Calculated properties

Ti3Ru4Zn (space group R-3m), (11-20) surface, 6.4 Å film by HSE (remark: doubtful: it includes the strain energy of another functional's geometry) => γ_surf 2.65 J/m2
monoclinic VNb5(1 1 0) surface (space group C2/m), 9.2 Å thick by r²SCAN => γ_surf 2.48 J/m2
hexagonal SrKSb(11-20) surface (space group P63/mmc), 11.5 Å thick by r2SCAN+SOC (remark: doubtful: it includes the strain energy of another functional's geometry) => γ_surf 0.51 J/m2
L-Mg2NF(1 1 0) surface, 4.4 Å thick by GGA-PBEsol => γ_surf 2.36 J/m2
tetragonal Cs5HBr4(1 1 0) surface (space group I4/mmm), 10.7 Å thick by PET-OMat-S (machine-learned potential) => γ_surf 0.06 J/m2
rhombohedral Zn2Zr3La2(11-20) surface (space group R3m), 12.7 Å thick by HSE12s (remark: doubtful: it includes the strain energy of another functional's geometry) => γ_surf 1.22 J/m2
tetragonal Ti2CaSrO6(1 0 0) surface (space group I-42m), 10.8 Å thick by BEEF-vdW (remark: doubtful: it includes the strain energy of another functional's geometry) => γ_surf 0.90 J/m2
tetragonal CuZr8(1 0 0) surface (space group I4/mmm), 9.5 Å thick by HSE (remark: doubtful: it includes the strain energy of another functional's geometry) => γ_surf 1.83 J/m2